DFT results

| formula | space group | system | method | remark | result |
|---|---|---|---|---|---|
| Co3Cu3V2 | C2/m | -3% uniaxial strain along [001] | DFT-PBEsol | doubtful | uniaxial stress (tension positive) -4.283 GPa |
| CrNTi | P3m1 | on the lattice of TiWN | WC | doubtful | calculated E_g 0.0 eV |